When the ZnZr5 (110) surface (space group P4/mmm) (film 4.5 angstroms in thickness) is calculated with r²SCAN+rVV10+SOC, the E_vac − E_F is 4.08 eV.
We ran DFT-PBEsol on Zn6TaTi2 (space group P6/mmm) and found that its density of states N(E) averaged over approximately E_F ± 0.2 eV is 0.735 states/eV per atom, its Hill shear modulus is 85.97 GPa, its Young's modulus E in the Hill approximation is 212.4 GPa, its elastic stiffness constant C11 is 259.3 GPa, its elastic stiffness constant C12 is 76.69 GPa and its elastic stiffness constant C13 is 80.21 GPa.